We ran r2SCAN on WAlB4 (Immm) and found that its electric field gradient V_zz at B is 0.88 ×10²¹ V/m², its B-site field-gradient asymmetry parameter is 0.42, its magnitude of the B quadrupole coupling constant is 0.860 MHz and its maximum boron nuclear quadrupole resonance (NQR) frequency is 0.442 MHz.